Relaxed structures from a DFT study of atomic N adsorbed on Ru(0001) precovered with 4.9 C2H5 per nm²

They can include metastable forms and reference structures, such as a clean host or a free molecule. Learned potentials proposed many of the starting structures, and made any amorphous part.

A slab (C10H25NRu64), relaxed in rev-vdW-DF2 with the first 32 atoms held:
100
Lattice="10.8425 0 0 -5.4212 9.3898 0 0 0 22.5" pbc="T T F"
Ru 0 1.565 6
Ru 2.711 1.565 6
Ru 5.421 1.565 6
Ru 8.132 1.565 6
Ru -1.355 3.912 6
Ru 1.355 3.912 6
Ru 4.066 3.912 6
Ru 6.777 3.912 6
Ru -2.711 6.26 6
Ru 0 6.26 6
Ru 2.711 6.26 6
Ru 5.421 6.26 6
Ru -4.066 8.607 6
Ru -1.355 8.607 6
Ru 1.355 8.607 6
Ru 4.066 8.607 6
Ru 1.355 0.783 8.138
Ru 4.066 0.783 8.138
Ru 6.777 0.783 8.138
Ru 9.487 0.783 8.138
Ru 0 3.13 8.138
Ru 2.711 3.13 8.138
Ru 5.421 3.13 8.138
Ru 8.132 3.13 8.138
Ru -1.355 5.477 8.138
Ru 1.355 5.477 8.138
Ru 4.066 5.477 8.138
Ru 6.777 5.477 8.138
Ru -2.711 7.825 8.138
Ru 0 7.825 8.138
Ru 2.711 7.825 8.138
Ru 5.421 7.825 8.138
Ru 8.139 1.573 10.249
Ru 6.797 3.896 10.245
Ru 4.076 8.598 10.245
Ru 0.013 1.556 10.278
Ru 2.709 1.556 10.277
Ru 5.424 1.566 10.266
Ru -1.355 3.919 10.288
Ru 1.357 3.919 10.273
Ru 4.063 3.901 10.269
Ru -2.697 6.271 10.282
Ru -0.003 6.251 10.289
Ru 2.718 6.252 10.272
Ru 5.411 6.258 10.276
Ru -4.059 8.606 10.271
Ru -1.358 8.599 10.259
Ru 1.363 8.618 10.269
Ru 4.04 0.786 12.31
Ru 2.715 3.138 12.307
Ru 5.436 3.125 12.321
Ru -1.355 5.486 12.348
Ru 1.361 5.488 12.334
Ru 6.774 5.462 12.313
Ru 0.05 7.845 12.34
Ru 2.663 7.776 12.349
Ru 6.696 0.756 12.353
Ru 1.369 0.866 12.39
Ru 9.446 0.857 12.351
Ru -0.009 3.093 12.364
Ru 8.096 3.121 12.377
Ru 4.033 5.43 12.384
Ru -2.73 7.818 12.395
Ru 5.475 7.803 12.371
N 4.06 8.62 13.373
C 6.925 3.754 14.089
H 0.028 2.733 14.242
H 5.843 3.363 14.21
H 0.351 8.158 14.24
C 0.651 9.276 14.235
C 0.807 1.863 14.256
H 6.774 4.875 14.267
H 4.063 0.79 14.465
H -1.691 5.663 14.532
C -2.9 7.533 14.534
H 1.683 5.331 14.643
C 3.892 5.475 14.55
H 0.196 1.077 14.736
H 2.68 2.963 14.69
H -3.933 7.202 14.743
H 1.609 9.217 14.782
H 4.204 4.487 14.922
H 4.656 6.203 14.875
C 5.006 0.613 15.041
H 2.35 6.937 15.048
H -2.813 8.536 14.981
C 2.54 5.857 15.138
C 1.913 2.34 15.197
C -1.904 6.567 15.167
H 7.7 2.132 15.331
H 5.35 1.602 15.374
C 7.638 3.229 15.353
H 8.665 3.615 15.413
H -0.926 7.029 15.359
H 2.441 1.481 15.635
H 4.687 0.039 15.931
H 1.511 2.951 16.025
H -2.274 6.149 16.123
H 2.459 5.591 16.211
H 7.103 3.536 16.27

A slab (C10H25NRu64), relaxed in rev-vdW-DF2 with the first 32 atoms held:
100
Lattice="10.8425 0 0 -5.4212 9.3898 0 0 0 22.5" pbc="T T F"
Ru 0 1.565 6
Ru 2.711 1.565 6
Ru 5.421 1.565 6
Ru 8.132 1.565 6
Ru -1.355 3.912 6
Ru 1.355 3.912 6
Ru 4.066 3.912 6
Ru 6.777 3.912 6
Ru -2.711 6.26 6
Ru 0 6.26 6
Ru 2.711 6.26 6
Ru 5.421 6.26 6
Ru -4.066 8.607 6
Ru -1.355 8.607 6
Ru 1.355 8.607 6
Ru 4.066 8.607 6
Ru 1.355 0.783 8.138
Ru 4.066 0.783 8.138
Ru 6.777 0.783 8.138
Ru 9.487 0.783 8.138
Ru 0 3.13 8.138
Ru 2.711 3.13 8.138
Ru 5.421 3.13 8.138
Ru 8.132 3.13 8.138
Ru -1.355 5.477 8.138
Ru 1.355 5.477 8.138
Ru 4.066 5.477 8.138
Ru 6.777 5.477 8.138
Ru -2.711 7.825 8.138
Ru 0 7.825 8.138
Ru 2.711 7.825 8.138
Ru 5.421 7.825 8.138
Ru 0.009 6.247 10.237
Ru 4.065 8.597 10.226
Ru -0.005 1.549 10.283
Ru 8.152 1.547 10.275
Ru 2.733 1.552 10.301
Ru 5.431 1.554 10.284
Ru -1.342 3.911 10.276
Ru 1.354 3.918 10.276
Ru 4.072 3.887 10.252
Ru 6.792 3.925 10.267
Ru -2.713 6.271 10.254
Ru 2.688 6.268 10.277
Ru 5.448 6.271 10.283
Ru -4.07 8.606 10.266
Ru -1.36 8.609 10.27
Ru 1.378 8.611 10.284
Ru 1.41 0.772 12.329
Ru 2.696 3.14 12.328
Ru 8.129 3.117 12.302
Ru 5.457 3.162 12.31
Ru -1.362 5.473 12.317
Ru 4.043 5.465 12.273
Ru 0.014 7.787 12.306
Ru 4.102 0.774 12.362
Ru 6.703 0.807 12.378
Ru 0 3.086 12.354
Ru 6.751 5.434 12.395
Ru 1.431 5.451 12.379
Ru -2.659 7.768 12.384
Ru 2.669 7.801 12.385
Ru 5.52 7.773 12.383
Ru 9.536 0.857 12.475
N 4.093 8.519 13.413
C 2.533 4.751 14.115
C -1.506 7.079 14.082
H 2.745 3.618 14.239
H -1.338 5.937 14.21
H -0.428 7.458 14.216
C 5.805 0.857 14.349
C -0.521 1.821 14.289
H -0.197 2.933 14.277
H 5.41 3.759 14.28
C 6.246 4.539 14.305
H 3.563 5.208 14.275
H 4.693 0.58 14.359
H 1.488 0.826 14.43
H 7.89 3.119 14.611
H 5.8 1.889 14.724
H 5.741 5.362 14.842
H 9.415 1.893 14.91
C 0.552 1.03 15.025
C 7.382 3.955 15.14
H 1.201 8.328 15.08
H 0.17 0.046 15.332
H -2.692 4.704 15.372
H 0.721 4.712 15.352
C 1.738 5.129 15.381
H -3.256 7.118 15.391
C -2.227 7.503 15.375
H -2.283 8.599 15.441
C 1.095 9.376 15.392
H 1.653 6.221 15.466
H 7.54 0.362 15.551
H 0.925 1.573 15.914
H 7.021 3.53 16.096
H 2.238 4.754 16.292
H -1.697 7.133 16.273
H 5.99 0.009 16.365

A slab (C10H25NRu64), relaxed in rev-vdW-DF2 with the first 32 atoms held:
100
Lattice="10.8425 0 0 -5.4212 9.3898 0 0 0 22.5" pbc="T T F"
Ru 0 1.565 6
Ru 2.711 1.565 6
Ru 5.421 1.565 6
Ru 8.132 1.565 6
Ru -1.355 3.912 6
Ru 1.355 3.912 6
Ru 4.066 3.912 6
Ru 6.777 3.912 6
Ru -2.711 6.26 6
Ru 0 6.26 6
Ru 2.711 6.26 6
Ru 5.421 6.26 6
Ru -4.066 8.607 6
Ru -1.355 8.607 6
Ru 1.355 8.607 6
Ru 4.066 8.607 6
Ru 1.355 0.783 8.138
Ru 4.066 0.783 8.138
Ru 6.777 0.783 8.138
Ru 9.487 0.783 8.138
Ru 0 3.13 8.138
Ru 2.711 3.13 8.138
Ru 5.421 3.13 8.138
Ru 8.132 3.13 8.138
Ru -1.355 5.477 8.138
Ru 1.355 5.477 8.138
Ru 4.066 5.477 8.138
Ru 6.777 5.477 8.138
Ru -2.711 7.825 8.138
Ru 0 7.825 8.138
Ru 2.711 7.825 8.138
Ru 5.421 7.825 8.138
Ru 5.44 1.56 10.246
Ru 8.141 1.558 10.239
Ru 4.082 8.6 10.239
Ru 0.005 1.559 10.28
Ru 2.711 1.555 10.262
Ru -1.355 3.911 10.279
Ru 1.359 3.922 10.265
Ru 4.071 3.919 10.271
Ru 6.791 3.904 10.27
Ru -2.703 6.271 10.275
Ru 0.002 6.258 10.285
Ru 2.724 6.26 10.287
Ru 5.413 6.27 10.293
Ru -4.068 8.598 10.268
Ru -1.367 8.593 10.266
Ru 1.358 8.611 10.269
Ru 4.091 0.776 12.303
Ru 2.711 3.149 12.295
Ru 5.416 3.116 12.31
Ru -1.329 5.498 12.329
Ru 1.362 5.512 12.339
Ru 6.787 5.464 12.34
Ru 0.028 7.824 12.313
Ru 6.702 0.839 12.362
Ru 1.374 0.867 12.362
Ru 9.442 0.868 12.356
Ru 0.009 3.093 12.351
Ru 8.137 3.187 12.383
Ru 4.042 5.444 12.395
Ru 2.622 7.803 12.374
Ru 5.471 7.812 12.394
Ru -2.733 7.859 12.41
N 4.038 8.636 13.378
C 5.559 1.439 14.104
H 4.49 1.051 14.235
C 0.904 1.891 14.234
H 0.116 2.743 14.242
C 7.75 4.249 14.238
H 6.978 5.113 14.242
H 5.408 2.56 14.282
H 2.761 3.073 14.546
H -1.164 5.374 14.49
C 3.927 5.499 14.558
C -2.583 8.075 14.569
H 1.721 5.291 14.666
H -2.31 9.128 14.736
H 0.333 1.105 14.758
H 7.19 3.495 14.815
H 4.295 4.527 14.927
H 4.661 6.258 14.865
H -1.697 7.487 14.864
C 2.06 2.399 15.093
C -1.893 4.732 15.052
H 2.342 6.907 15.073
C 2.566 5.833 15.16
H -4.671 8.324 15.186
C 6.313 0.903 15.336
H 7.362 1.233 15.337
H 0.894 9.193 15.325
H -1.308 3.872 15.409
H 6.784 6.688 15.434
H 2.663 1.562 15.473
C -3.774 7.749 15.465
H -2.197 5.339 15.923
H 1.706 2.988 15.959
H 2.506 5.558 16.231
H 5.838 1.24 16.275
H -3.543 7.989 16.522

A slab (C10H25NRu64), relaxed in rev-vdW-DF2 with the first 32 atoms held:
100
Lattice="10.8425 0 0 -5.4212 9.3898 0 0 0 22.5" pbc="T T F"
Ru 0 1.565 6
Ru 2.711 1.565 6
Ru 5.421 1.565 6
Ru 8.132 1.565 6
Ru -1.355 3.912 6
Ru 1.355 3.912 6
Ru 4.066 3.912 6
Ru 6.777 3.912 6
Ru -2.711 6.26 6
Ru 0 6.26 6
Ru 2.711 6.26 6
Ru 5.421 6.26 6
Ru -4.066 8.607 6
Ru -1.355 8.607 6
Ru 1.355 8.607 6
Ru 4.066 8.607 6
Ru 1.355 0.783 8.138
Ru 4.066 0.783 8.138
Ru 6.777 0.783 8.138
Ru 9.487 0.783 8.138
Ru 0 3.13 8.138
Ru 2.711 3.13 8.138
Ru 5.421 3.13 8.138
Ru 8.132 3.13 8.138
Ru -1.355 5.477 8.138
Ru 1.355 5.477 8.138
Ru 4.066 5.477 8.138
Ru 6.777 5.477 8.138
Ru -2.711 7.825 8.138
Ru 0 7.825 8.138
Ru 2.711 7.825 8.138
Ru 5.421 7.825 8.138
Ru 2.741 1.551 10.248
Ru -2.7 6.248 10.236
Ru 4.067 8.603 10.215
Ru -0.003 1.548 10.284
Ru 5.42 1.563 10.272
Ru 8.151 1.556 10.284
Ru -1.358 3.915 10.265
Ru 1.37 3.903 10.259
Ru 4.078 3.913 10.267
Ru 6.788 3.91 10.277
Ru -0.015 6.257 10.266
Ru 2.741 6.273 10.299
Ru 5.411 6.266 10.283
Ru -4.077 8.606 10.285
Ru -1.339 8.603 10.273
Ru 1.38 8.594 10.28
Ru 1.406 0.804 12.329
Ru 6.741 0.837 12.32
Ru -0.038 3.127 12.331
Ru 2.748 3.093 12.309
Ru 5.452 3.133 12.316
Ru 8.125 3.095 12.326
Ru 1.345 5.475 12.286
Ru 6.788 5.464 12.332
Ru -2.711 7.805 12.31
Ru 4.038 0.798 12.373
Ru 9.493 0.829 12.384
Ru -1.295 5.407 12.362
Ru 4.061 5.39 12.405
Ru 0.041 7.845 12.353
Ru 5.523 7.764 12.433
Ru 2.627 7.814 12.471
N 4.112 8.656 13.433
C 2.86 1.412 14.095
C -0.227 4.696 14.115
C -4.045 7.16 14.101
H -2.918 7.499 14.148
H 1.755 1.051 14.2
H -0.012 3.563 14.238
H 2.735 2.538 14.267
H 0.796 5.146 14.302
H 6.922 6.027 14.253
H 0.233 7.757 14.257
C 1.388 7.911 14.288
C 3.853 5.131 14.544
H 6.779 0.715 14.609
H 5.073 3.31 14.768
H 2.84 4.743 14.75
H 1.701 7.01 14.84
H 3.858 6.17 14.915
C 1.625 9.157 15.135
C 4.872 4.271 15.287
H -2.045 4.517 15.311
C 3.511 0.887 15.389
H 5.848 4.765 15.392
C -1.076 5.037 15.355
H -1.274 6.118 15.412
C 6.261 7.693 15.438
H -4.675 8.788 15.406
H -1.843 9.18 15.37
H 2.687 9.243 15.403
H 4.529 1.281 15.499
H 5.262 7.289 15.645
H 1.018 9.142 16.059
H 2.929 1.184 16.281
H 4.523 4.009 16.305
H -0.564 4.736 16.287
H -3.916 7.42 16.276

A slab (C10H25NRu64), relaxed in rev-vdW-DF2 with the first 32 atoms held:
100
Lattice="10.8425 0 0 -5.4212 9.3898 0 0 0 22.5" pbc="T T F"
Ru 0 1.565 6
Ru 2.711 1.565 6
Ru 5.421 1.565 6
Ru 8.132 1.565 6
Ru -1.355 3.912 6
Ru 1.355 3.912 6
Ru 4.066 3.912 6
Ru 6.777 3.912 6
Ru -2.711 6.26 6
Ru 0 6.26 6
Ru 2.711 6.26 6
Ru 5.421 6.26 6
Ru -4.066 8.607 6
Ru -1.355 8.607 6
Ru 1.355 8.607 6
Ru 4.066 8.607 6
Ru 1.355 0.783 8.138
Ru 4.066 0.783 8.138
Ru 6.777 0.783 8.138
Ru 9.487 0.783 8.138
Ru 0 3.13 8.138
Ru 2.711 3.13 8.138
Ru 5.421 3.13 8.138
Ru 8.132 3.13 8.138
Ru -1.355 5.477 8.138
Ru 1.355 5.477 8.138
Ru 4.066 5.477 8.138
Ru 6.777 5.477 8.138
Ru -2.711 7.825 8.138
Ru 0 7.825 8.138
Ru 2.711 7.825 8.138
Ru 5.421 7.825 8.138
Ru 4.06 8.6 10.229
Ru -0.011 1.546 10.286
Ru 8.15 1.548 10.275
Ru 2.732 1.557 10.297
Ru 5.432 1.554 10.283
Ru -1.349 3.91 10.271
Ru 1.36 3.915 10.275
Ru 4.06 3.893 10.256
Ru 6.791 3.924 10.265
Ru 0.019 6.24 10.256
Ru -2.716 6.274 10.251
Ru 2.7 6.259 10.274
Ru 5.443 6.268 10.274
Ru -4.071 8.608 10.258
Ru -1.365 8.611 10.269
Ru 1.376 8.61 10.285
Ru 1.411 0.778 12.327
Ru 0.01 3.083 12.343
Ru 2.71 3.125 12.317
Ru 8.126 3.119 12.304
Ru 5.437 3.171 12.313
Ru 4.044 5.449 12.275
Ru -1.385 5.476 12.31
Ru -0.001 7.799 12.303
Ru 4.096 0.793 12.366
Ru 6.701 0.809 12.381
Ru 6.734 5.439 12.385
Ru 1.388 5.452 12.406
Ru -2.667 7.776 12.377
Ru 2.668 7.79 12.383
Ru 5.51 7.776 12.376
Ru 9.527 0.862 12.478
N 4.092 8.514 13.412
C -1.536 7.106 14.084
H -1.401 5.965 14.214
H -0.453 7.465 14.216
C -0.549 1.827 14.298
H -0.197 2.925 14.282
H 5.359 3.765 14.26
C 6.176 4.566 14.288
H 4.692 0.61 14.367
H 1.438 0.803 14.45
C 5.806 0.873 14.353
C 1.443 5.307 14.566
H 5.814 1.909 14.716
H 7.846 3.198 14.669
H 2.513 3.375 14.68
H 5.632 5.381 14.801
H 9.381 1.918 14.907
H 0.432 4.997 14.881
H 1.601 6.33 14.944
C 0.503 1.015 15.042
H 3.501 4.802 15.082
H 1.146 8.336 15.129
C 7.303 4.029 15.167
C 2.489 4.38 15.168
H 0.104 0.034 15.336
C 6.51 0.008 15.403
H 8.045 4.804 15.403
H -3.291 7.196 15.386
C -2.252 7.555 15.371
H -2.281 8.653 15.432
H 7.549 0.35 15.531
H 0.874 1.546 15.938
H 6.923 3.622 16.123
H 2.305 4.185 16.244
H -1.734 7.177 16.271
H 6.005 0.082 16.385

A slab (C10H25Ru64), relaxed in rev-vdW-DF2 with the first 32 atoms held:
99
Lattice="10.8425 0 0 -5.4212 9.3898 0 0 0 22.5" pbc="T T F"
Ru 0 1.565 6
Ru 2.711 1.565 6
Ru 5.421 1.565 6
Ru 8.132 1.565 6
Ru -1.355 3.912 6
Ru 1.355 3.912 6
Ru 4.066 3.912 6
Ru 6.777 3.912 6
Ru -2.711 6.26 6
Ru 0 6.26 6
Ru 2.711 6.26 6
Ru 5.421 6.26 6
Ru -4.066 8.607 6
Ru -1.355 8.607 6
Ru 1.355 8.607 6
Ru 4.066 8.607 6
Ru 1.355 0.783 8.138
Ru 4.066 0.783 8.138
Ru 6.777 0.783 8.138
Ru 9.487 0.783 8.138
Ru 0 3.13 8.138
Ru 2.711 3.13 8.138
Ru 5.421 3.13 8.138
Ru 8.132 3.13 8.138
Ru -1.355 5.477 8.138
Ru 1.355 5.477 8.138
Ru 4.066 5.477 8.138
Ru 6.777 5.477 8.138
Ru -2.711 7.825 8.138
Ru 0 7.825 8.138
Ru 2.711 7.825 8.138
Ru 5.421 7.825 8.138
Ru -2.7 6.247 10.237
Ru 4.067 8.604 10.232
Ru -0.004 1.545 10.279
Ru 2.735 1.546 10.251
Ru 5.426 1.558 10.277
Ru 8.153 1.562 10.275
Ru -1.359 3.916 10.272
Ru 1.37 3.898 10.255
Ru 4.077 3.92 10.274
Ru 6.787 3.909 10.277
Ru -0.016 6.256 10.27
Ru 2.738 6.266 10.279
Ru 5.412 6.267 10.264
Ru -4.075 8.606 10.273
Ru -1.34 8.6 10.278
Ru 1.375 8.595 10.264
Ru 1.366 0.777 12.34
Ru 6.791 0.813 12.323
Ru 9.487 0.765 12.321
Ru -0.041 3.118 12.329
Ru 2.742 3.09 12.312
Ru 5.447 3.131 12.322
Ru 8.124 3.095 12.324
Ru 1.345 5.471 12.282
Ru 6.782 5.469 12.326
Ru -2.72 7.799 12.309
Ru 4.028 0.791 12.372
Ru -1.297 5.409 12.368
Ru 4.065 5.432 12.405
Ru 2.662 7.848 12.384
Ru 5.484 7.794 12.379
Ru 0.051 7.852 12.354
C 2.851 1.388 14.101
C -0.219 4.717 14.117
C -4.149 7.208 14.08
H 1.748 1.028 14.212
H -0.017 3.586 14.248
H -3.027 7.544 14.159
H 2.725 2.511 14.276
H 0.812 5.161 14.288
H 6.811 6.079 14.253
H 0.404 7.779 14.262
C 1.557 7.946 14.257
C 3.852 5.087 14.532
H 6.871 0.745 14.608
H 5.11 3.279 14.688
H 2.845 4.672 14.719
H 1.891 7.046 14.8
H 3.835 6.104 14.954
C 1.795 9.197 15.105
C 4.886 4.218 15.244
H -2.03 4.587 15.33
H 2.867 9.335 15.307
C 3.523 0.855 15.381
H 5.85 4.728 15.375
C -1.054 5.093 15.357
H -1.235 6.178 15.393
C 6.1 7.767 15.386
H -4.758 8.865 15.361
H -1.846 9.147 15.361
H 4.55 1.234 15.469
H 5.066 7.429 15.528
H 1.253 9.15 16.07
H 4.538 3.903 16.247
H 2.966 1.16 16.286
H -0.537 4.803 16.289
H -4.155 7.446 16.266
